DFT results

TiZr₂N(100) (Immm, #71) (8.2 Å film) was studied in r2SCAN, where its electron work function equals 2.8 eV.
A neutral silicon-on-germanium antisite in Zn₂GeSiN₄ (I4̄2m, #121) (40-atom cell) was studied in GW (G0W0 from r2SCAN), where its computed largest energy gap near the Fermi level equals 3.442 eV and its computed occupied-unoccupied gap equals 3.442 eV.
The (110) surface of MgAu7Al2 (I4/mmm) (4.3 Å film) was studied in r2SCAN, where its electron work function equals 4.5 eV.
A neutral gallium-on-arsenic antisite (next to 4 Ga) in AlGa₅As₂Sb₄ (Cm, #8) (36-atom cell, from the pure elements) was studied in r2SCAN+D4, where its E_form equals 1.6 eV.
AuLaS₂ (C2/m, #12) was studied in r2SCAN, where its a equals 7.546 Å, its unit-cell parameter b equals 4.602 Å, its lattice parameter c equals 7.145 Å, its density equals 5.821 g/cc, its mean nearest-neighbor separation equals 2.444 Å and its lattice angle β of the conventional cell equals 113.1 °.
Within r2SCAN, substitutional arsenic on the selenium site (site 4 of 6) in a sheet of WZrPdSe₆ (1 in 18) is found to have a substitution energy of 0.6 eV.
Ir₃Cr (P6₃/mmc, #194) was studied in r2SCAN, where its bulk modulus equals 311 GPa.
Within r2SCAN+D3(BJ)-ATM, CaGaBSnO₆ (R3, #146) is found to have a mean clamped-ion dielectric constant of 3.375, an orientationally averaged refractive index in the long-wavelength limit of 1.837 and a double refraction (ne − no) of -0.139.
AlNb₄SiC₂(112̄0) (P6̄m2, #187) (4.7 Å film) was studied in r2SCAN, where its electron work function equals 3.8 eV.
RuLiO₃(112̄0) (R3c, #161) (10.0 Å film) was studied in r2SCAN, where its density of states within about 0.2 eV of the Fermi energy equals 0.476 states/eV per atom.
Within PET-OMat-S (machine-learned potential), Cu₄Ni₂Sc (I4/mmm, #139) is found to have a heat of formation of -0.1 eV per atom.
Within PET-MAD-S 1.6 (machine-learned potential), a neutral vacant palladium site (next to 2 Ca, 2 Nb and 8 Pd) in Pd₆NbCa (P4/mmm, #123) (32-atom cell, from the pure elements) is found to have an E_form of 2.0 eV.
Within r2SCAN, the (101) surface of Pt5PdCu4 (P4/mmm) (10.8 Å film) is found to have an electron work function of 5.0 eV.
A sheet of NbCo2Te3 (P21/m) (1 layer) was studied in LDA (remark: doubtful: differences from other cells or methods may come from unequal k-meshes, smearings or other settings), where its spin polarization near the Fermi level equals -45.15 %.
Co₂NbScSb₂ (Pmn2₁, #31) was studied in r2SCAN+rVV10, where its atomic volume equals 18 Å3/atom.
Within SOGGA, TlNa₂PS₄ (I4̄2m, #121) (remark: doubtful) is found to have a conduction-band effective mass of 1.28 m₀.